{"formula": "CdZn5S6", "sg": "R3", "xc": "PBEsol", "effective mass of electrons [mₑ]": 0.16}
{"formula": "monoclinic Sb7O5F11", "sg": "C2", "xc": "r2SCAN", "effective mass of electrons [mₑ]": 1.26}
{"formula": "cubic K2LiGaF6", "sg": "Fm-3m", "case": "at a pressure of 5 GPa", "xc": "GLLB-SC", "effective mass of electrons [mₑ]": 0.82}
{"formula": "AuInS2", "sg": "P42/m", "case": "+1% biaxial strain in the (001) plane", "xc": "PBEsol", "remark": "doubtful: it relaxed to a cell whose proportions differ from the given one's by over 8%", "effective mass of electrons [mₑ]": 0.92}
{"formula": "C6Al2Cl10N2S4", "sg": "P-1", "case": "at 1 GPa", "xc": "LDA", "effective mass of electrons [mₑ]": 1.65}
{"formula": "Rb2LaInTe4", "sg": "P2/m", "xc": "MS1", "effective mass of electrons [mₑ]": 0.15}
{"formula": "tetragonal AuCuBi2O2Se2", "sg": "P-4m2", "xc": "TASK", "effective mass of electrons [mₑ]": 0.22}
{"formula": "cubic calcium metasilicate perovskite", "case": "-4.5% [001] uniaxial strain", "xc": "LDA (VWN)", "effective mass of electrons [mₑ]": 0.41}